Computed values

At the r2SCAN level, MgCa4Te3Se2 (Immm) shows a calculated Eg of 1.96 eV.
At the r²SCAN+rVV10 level, the (111) surface of BeGa2O4 (Pnma) shows a surface energy σ of 1.81 J/m².